Crystal & System & Functional & Remark & (1+/1-) charge transition level below the CBM [eV] \\
\hline
chlorine substituting for oxygen in amorphous InGaZnO4 & O site originally coordinated by two Ga at 1.89 and 1.89 Å and one In at 2.20 Å & HSE06 (relaxed in HSE06) & a learned potential made the glass; not checked against measurements; one site in one model & -0.75 \\